Computed values

Within hybrid DFT (HSE06), Ca_{Al} in alpha-alumina (charge 0, spin 1/2, about C1 symmetry, nucleus: Al with 6 O at 1.85 to 1.97 Å, 2.85 Å from the atom with the most spin) (remark: the isotropic part lacks core polarization) is found to have an isotropic ²⁷Al HFCC of -10.8 MHz and a ²⁷Al dipolar hyperfine coupling b (A_∥ = a_iso + 2b) of 0.73 MHz. The (Ca_{Al}–Ge_{Al}) defect complex in wurtzite aluminum nitride (charge -1, spin 1/2, about C1 symmetry, nucleus: Al with 4 N at 1.81 to 1.92 Å, 3.28 Å from the atom with the most spin) was studied in DD-PBE0 on HSE06 geometries (remark: this charge is never the stable one; the isotropic part lacks core polarization), where its isotropic ²⁷Al HFCC equals 15.7 MHz and its ²⁷Al dipolar hyperfine coupling b (A_∥ = a_iso + 2b) equals 1.63 MHz.